Q: What does DFT (PBEsol) give for a P(O) center (site 1 of 3) in high-pressure UO3 (1 in every 24 substituted)?
A: The net spin moment of the cell is 1 μB and the largest spin moment on one atom is 0.165 μB.

Task: estimate the DFT (PBEsol) result for La substituting for Ba in Ba2Au3AgGa4 (C222) (1 in 6).
Answer: substitution energy -0.48 eV

Task: estimate the r2SCAN meta-GGA result for the Ru2MnTa3 (110) surface (P4/mmm) (6.4 Å thick layer).
Answer: surface energy 2.69 J/m²

Q: What does MGGAC give for the Ru2CaAs2 (100) surface (I4/mmm) (8.3 Å thick layer)?
A: The work function is 4.17 eV.

Q: What does PET-MAD-S 1.6+D3(BJ) (machine-learned potential) give for a P(In)^{0} center in Al3InPAs3 (Pmm2) (vs. pure elements, 32 atoms/cell)?
A: The formation energy is 2.24 eV.

Q: What does DFT (PBEsol) give for TaCo4Al5 (P4/mmm)?
A: The volume is 12.2 Å³ per atom.

Task: estimate the DFT (PBEsol) result for Au2SiTe4 (I-42m).
Answer: lowest optical phonon at the zone centre (negative if imaginary) 39.63 cm⁻¹

Q: What does DFT-LDA give for a Si(As) center (next to 1 Al and 3 In) in AlIn2As2Sb (Cm) (1 in every 12 substituted)?
A: The calculated gap between filled and empty levels is 0.000 eV.